Simulation summary

PBEsol predicts that MnPt5 (space group Cmmm, #65) has an atomic volume of 14.7 Å³ per atom. HSE06 predicts that ordered GaAs0.5Sb0.5 (space group Pmm2, #25) has a computed smallest valence-to-conduction band gap at the same k-point of 0.540 eV. In experiments on GaAs0.5Sb0.5 (alloy, F-43m), the band gap is 0.81 eV. PET-OMAD-S (machine-learned potential) gives PdCu4Bi (space group F-43m, #216) a Hill-averaged shear modulus G_H of 33.86 GPa, a polycrystalline Young's modulus (Hill) of 93.37 GPa, an elastic stiffness constant C11 of 165.6 GPa, an elastic stiffness constant C12 of 109.5 GPa, an elastic stiffness constant C44 of 38.44 GPa and a Hill-averaged Poisson ratio of 0.379. PBEsol predicts that LaAuZnAs2 (space group P3m1) has an atomic volume of 22.0 Å³ per atom. PBEsol gives Mg6PtGa2 (space group P-62m, #189) a DOS within ~0.2 eV of E_F of 0.333 states/eV per atom. PBEsol gives La2Ru3Pt (space group R-3m, #166) a B_0 of 164 GPa. r2SCAN gives MnGe4S2Se3 (space group R3m, #160) (remark: not the ground state) a CBM effective mass of 0.45 mₑ. rMS-RPBEl gives Ga5N4Sb (space group R3m, #160) an atomic volume of 14.4 Å³ per atom.